Computed values

| compound | symmetry | case | theory | electron affinity χ [eV] |
|---|---|---|---|---|
| CsVCl6 | F-43m | (110) surface, 14.2 Å film | HSE | 5.93 |